crystal	system	theory	remark	result
Cu2O(100) with 5.6 bridging OH per nm² (a model of copper's native oxide), carrying the product of Ru(C6H6)(chd) → C12H13Ru* + H* (by C-H scission, and then H2O leaves to the gas, taking the surface's OH with it)	reaction Ru(chd)(C6H5)* + H2 → Ru(C6H5)(H2)* + chd (with the co-reactant's H-H bond parted), 1.43 nm² cell, gas at 10 Pa	transition-state theory on r2SCAN+rVV10	not checked against measurements; the precursor's own reaction is doubtful; with estimated vibrations	Arrhenius activation energy of desorption of the gaseous product (250 °C) 0.65 eV; log10 of the prefactor of desorption of the gaseous product in s⁻¹ (250 °C) 16.2; log10 of the rate constant of desorption of the gaseous product in s⁻¹ (250 °C) 9.9
TiN(111), with a full layer of F in the places of the next N	MoO2Cl2 adsorbed, 0.93 nm² cell, gas at 10 Pa	transition-state theory on r2SCAN+rVV10	not checked against measurements; includes a rearrangement of the surface	log10 of the equilibrium fractional coverage by the intact molecule, ignoring reactions (250 °C) -7.2
amorphous MoO3 with an OH density of 4.1 nm⁻², as a model of native Mo oxide	reaction O-[C3H9Si]* + Ru(EtCp)2 → O-Ru(EtCp)* + [C3H9Si]EtCp (Ru(EtCp)2 = bis(ethylcyclopentadienyl)ruthenium) at a full inhibitor layer of (dimethylamino)trimethylsilane (bound by SiMe3(NMe2) + H* → SiC3H9* + C2H7N; 2.7 per nm²), less one molecule per cell,, A = 1.46 nm² per cell	r2SCAN+rVV10	not checked against measurements; a lower path may exist; a structure isn't fully relaxed; from a constrained structure, not a true saddle; its electronic state is in doubt; one patch of a glass that a learned potential made	transition-state energy (relative to the separated reactants) 4.56 eV; activation barrier (from the adsorbed state) 5.68 eV
amorphous HfO2 surface bearing 6.7 OH groups per nm²	HfCl4 adsorbed on a full inhibitor layer of acetylacetone (enol) (bound by Hacac + OH* → C5H7O2* + H2O; 3.3 per nm²), less one molecule per cell,, A = 1.19 nm² per cell	transition-state theory on r2SCAN+rVV10	not checked against measurements; one patch of a glass that a learned potential made; with estimated vibrations	log10 of the prefactor of molecular desorption in s⁻¹ (250 °C) 18.2